compound & space group & case & method & remark & result \\
\hline
Gd$_4$PtHg$_2$Ga & Pmmm, orthorhombic & uniaxial [010] strain of -2.25%, laterally clamped & HISS & - & density of states N(E) averaged over approximately E$_F$ ± 0.2 eV 0.517 states/eV per atom; spin polarization near E$_F$ 27.19 %; largest local spin magnetic moment μ$_{spin}$ 7.172 Bohr magnetons; strain energy 4.237 meV/atom; uniaxial stress (+ tensile, − compressive) -2.278 GPa \\
CaPdAl$_2$Ge & I4mm, tetragonal & - & optB88-vdW & - & density of states N(E) averaged over approximately E$_F$ ± 0.2 eV 0.251 states/eV per atom \\
W6InSn & Pm-3 & - & HSEsol & - & density of states N(E) averaged over approximately E$_F$ ± 0.2 eV 0.422 states/eV per atom \\
Pu4SeS3 & Pm-3m & +1.6% biaxial strain in the (001) plane & GGA-PBEsol & - & density of states N(E) averaged over approximately E$_F$ ± 0.2 eV 3.280 states/eV per atom; spin polarization near E$_F$ 90.19 %; largest local spin magnetic moment μ$_{spin}$ 4.936 Bohr magnetons; mean in-plane stress σ$_∥$ (positive = tensile) 3.366 GPa \\
ordered In$_{0.5}$Ga$_{0.5}$Bi & P3m1, trigonal & - & optB88-vdW & - & density of states N(E) averaged over approximately E$_F$ ± 0.2 eV 0.095 states/eV per atom \\
MoNiAg$_2$Al$_6$ & Amm2, orthorhombic & - & LDA & - & density of states N(E) averaged over approximately E$_F$ ± 0.2 eV 0.342 states/eV per atom \\
ordered Mn$_3$Si$_{0.5}$Ge$_{0.5}$C & I$\bar{4}$2m, tetragonal & (001) plane strained biaxially by +2% & HSE & doubtful: it relaxed to a cell whose proportions differ from the given one's by over 8% & density of states N(E) averaged over approximately E$_F$ ± 0.2 eV 0.329 states/eV per atom; spin polarization near E$_F$ -35.15 %; largest local spin magnetic moment μ$_{spin}$ 3.904 Bohr magnetons; strain energy 7.647 meV/atom; mean in-plane stress σ$_∥$ (positive = tensile) 4.212 GPa \\
TaMo$_2$Ni & R$\bar{3}$m, rhombohedral & - & r2SCAN+rVV10 & - & density of states N(E) averaged over approximately E$_F$ ± 0.2 eV 0.884 states/eV per atom; mean carrier speed at the Fermi energy 3.992 10⁵ m/s \\
BaYMn$_4$P$_4$ & P4/mmm, tetragonal & under 3 GPa & GGA-PBEsol & - & density of states N(E) averaged over approximately E$_F$ ± 0.2 eV 0.758 states/eV per atom; spin polarization near E$_F$ -28.73 %; largest local spin magnetic moment μ$_{spin}$ 1.270 Bohr magnetons \\
FeIr$_4$In$_3$ & P4/mmm, tetragonal & (001) plane strained biaxially by +2.4% & r²SCAN & - & density of states N(E) averaged over approximately E$_F$ ± 0.2 eV 0.324 states/eV per atom; spin polarization near E$_F$ -25.90 %; largest local spin magnetic moment μ$_{spin}$ 3.528 Bohr magnetons; local orbital moment on the most magnetic species 0.090 Bohr magnetons; strain energy 3.766 meV/atom; mean in-plane stress σ$_∥$ (positive = tensile) 1.144 GPa \\
Sc$_2$C & P$\bar{3}$m1, trigonal & - & GGA-PBEsol & - & density of states N(E) averaged over approximately E$_F$ ± 0.2 eV 0.911 states/eV per atom; mean carrier speed at the Fermi energy 2.115 10⁵ m/s; C11 188.5 GPa; C12 61.70 GPa; C13 16.85 GPa; C33 136.1 GPa \\
UFe2Si2 & I4/mmm & +1.5% biaxial strain in the (001) plane & GGA-PBEsol & - & density of states N(E) averaged over approximately E$_F$ ± 0.2 eV 0.844 states/eV per atom; spin polarization near E$_F$ 2.57 %; largest local spin magnetic moment μ$_{spin}$ 0.636 Bohr magnetons; strain energy 7.766 meV/atom; mean in-plane stress σ$_∥$ (positive = tensile) 5.765 GPa \\